[DFT-LDA] ilmenite-type MgGeO₃ (#148) (remark: doubtful: it includes the strain energy of another functional's geometry): formation energy = -2.50 eV per atom; vs measured: MgGeO3 (phase not stated): formation enthalpy = -2.5046 eV/atom (298 K)
[r2SCAN meta-GGA] CsRbLi₄Cl₆ (cesium rubidium lithium chloride) (#12): formation energy = -2.13 eV per atom
[SevenNet-l3i5 (machine-learned potential)] RhCo₅ intermetallic (#123): formation energy = 0.00 eV per atom
[PET-MAD-S 1.6 (machine-learned potential)] MoB₃ (molybdenum boride) (#166): formation energy = -0.35 eV per atom
[vdW-DF2] In₃AuCu₂Pd₃Hf₃ (#44): formation energy = -0.34 eV per atom
[r2SCAN meta-GGA] HfReB2 (Amm2): formation energy = -0.60 eV per atom
[optB86b-vdW] PdAu4Sn (C2/m) (remark: doubtful: it includes the strain energy of another functional's geometry): formation energy = -0.13 eV per atom
[r2SCAN meta-GGA] Ga₂Fr₂P₂O (#12): formation energy = -0.92 eV per atom
[r2SCAN meta-GGA] Sr₂CuZnO₄ (strontium copper zinc oxide) (#123): formation energy = -1.99 eV per atom
[DFT (PBEsol)] NbAu₃ intermetallic (#59): formation energy = -0.12 eV per atom
[HSE06 hybrid DFT] ordered Ca₂SnSe₃.₅S₀.₅ (#6): formation energy = -1.40 eV per atom
[LAK] TaVSi (tantalum vanadium silicide) (#74): formation energy = -0.49 eV per atom
[rSCAN] HfZrSc2Ga4Sb4 (I4mm) (remark: doubtful: it includes the strain energy of another functional's geometry): formation energy = -0.49 eV per atom
[BEEF-vdW] Sr₂SbCl (#166): formation energy = -1.63 eV per atom
[DFT (PBEsol)] MnHfBr₆ (manganese hafnium bromide) (#148): formation energy = -1.24 eV per atom
[optB88-vdW] CdIn₂Se₄ (cadmium indium selenide) (#97): formation energy = -0.35 eV per atom
[vdW-DF-cx] LiTaN₂ (lithium tantalum nitride) (#122): formation energy = -1.27 eV per atom
[rev-vdW-DF2] SnZrHf₂Se₄S₄ (#12) (remark: doubtful: it includes the strain energy of another functional's geometry): formation energy = -1.21 eV per atom
[r2SCAN meta-GGA] AgPt₅ intermetallic (#123): formation energy = 0.00 eV per atom
[PET-OMAD-S (machine-learned potential)] GaCu₂BS₄ (#82): formation energy = -0.51 eV per atom
[r²SCAN+SOC] AgAcPb₂Se₄ (silver actinium lead selenide) (#139): formation energy = -1.00 eV per atom
[r2SCAN meta-GGA] MgCd₆O₇ (magnesium cadmium oxide) (#44): formation energy = -1.39 eV per atom
[optB86b-vdW] Al₃Ga₄PAs₆ (#160) (remark: doubtful: it includes the strain energy of another functional's geometry): formation energy = -0.40 eV per atom
[TPSS] GeSi11 (P-4m2) (remark: doubtful: it includes the strain energy of another functional's geometry): formation energy = 0.01 eV per atom